Computed values

- H/Si(100)-(2×1) (1 H per dimer atom, then H → Br at 3.4 nm⁻²), recoil ejection of Br from the surface, outward normal impulse on an outermost bromine atom bound to 1 surface silicon atom, 1.18 nm² simulation cell at 0 K: r²SCAN (remark: this method missed its lab check on differences between elements' cohesive energies) neutral Br removal energy at frozen geometry 3.65 eV